Calculated properties

## CaAgSb in Pnma
DFT (r2SCAN) results
rms displacement along one axis at 0 K (Ca): 0.054 Å
rms displacement along one axis at 0 K (Ag): 0.051 Å
rms displacement along one axis at 0 K (Sb): 0.039 Å

## Ga1 Mn2 V1 in Fm-3m
DFT (r2SCAN) results
rms displacement along one axis at 0 K (Mn): 0.043 Å
rms displacement along one axis at 0 K (V): 0.042 Å
rms displacement along one axis at 0 K (Ga): 0.041 Å

## Cr1 N3 Sr2 in P-1
DFT (r2SCAN) results
rms displacement along one axis at 0 K (Sr): 0.041 Å
rms displacement along one axis at 0 K (Cr): 0.036 Å
rms displacement along one axis at 0 K (N): 0.060 Å

## Cu3 O4 Sr1 in Cmmm
DFT (r2SCAN) results
rms displacement along one axis at 0 K (Sr): 0.041 Å
rms displacement along one axis at 0 K (Cu): 0.042 Å
rms displacement along one axis at 0 K (O): 0.061 Å